DFT results

A surface O atom (bonded to H and Zn, and to Zn of the adsorbate; donating an H bond to O; 0.6 Å above the adsorbate-free surface's top heavy atom) beside the adsorbed product of the step O-ZnEt* + H2O2 → O-Zn(OEt)* + H2O (earlier: ZnEt2 binds at O-H and loses Et as C2H6) on hydroxylated wurtzite ZnO(0001) (5.6 bridging OH/nm²) (adsorbate coverage of 0.92 per nm²) was studied in r2SCAN ΔSCF on r2SCAN+rVV10 geometries (remark: its lab check passed, but had no case like this; the slab has an unscreened polarization field; the product may have lower forms), where its final-state relaxation term in BE(O 1s) − BE(substrate O 1s) equals 1.12 eV.